According to harmonic transition-state theory on rev-vdW-DF2, MoOCl$_4$(ads) → MoCl$_4$(ads) + O(ads) on tetragonal MoSi$_2$(112) (Si termination, O precoverage 12.1 nm⁻²) (1.24 nm² of surface per periodic cell) (remark: this method missed its lab check on clean surfaces' barriers; the layer has a lower arrangement that the search missed; the barrier may be too high, as the path starts above the reactants' lowest state; the surface itself rearranges; may include a further rebuilding of the surface; may be too fast, as any rise to the separated fragments isn't counted) has a common logarithm of the reaction probability per surface collision from the gas phase at 300 °C, layer blocking not included of -9.9.
According to r2SCAN+rVV10, a shorted FeCAP made of (001)-oriented Pca21 Hf$_{0.5}$Zr$_{0.5}$O$_2$ and W(110) electrodes (8 cation planes thick, ordered alloy, bcc W strained to fit the film, abrupt single-domain model, polarization counted from cubic fluorite, with 1/2 O added and 1/2 H added for each outermost cation at its top interface) (remark: not checked against measurements) has an interface-averaged electron Schottky barrier in the up-polarized state minus that in the down-polarized state of -0.20 eV, an energy of the up-polarized state relative to the down-polarized state of 0.06 J m-2 and a top-electrode bias that makes the up and down polarization states degenerate, to first order of -0.05 V.
According to RPBE ΔSCF on r2SCAN+rVV10 geometries, a surface Ru atom (bonded to 6 Al and 4 Ru, and to 2 Cl of the adsorbate; 0.1 Å above the adsorbate-free surface's top heavy atom) beside reacted PCl3 (split into P (on Al and Ru) and 3 × Cl (on Al and Ru)) on RuAl(110) (clean surface) (coverage 1.00 × 10¹⁴ cm⁻²) (remark: its lab check passed, but had no case like this; other products may be lower) has a Ru 3d5/2 core-level shift with respect to the substrate line of 0.06 eV.
At the r2SCAN on r2SCAN+rVV10 geometries level, intact adsorbed MeSH on (0001) face of ruthenium with 25% of its hcp hollows filled by oxygen in a 2×2 superstructure (coverage 0.99 × 10¹⁴ cm⁻²) shows an adsorbate-modified work function of 4.41 eV.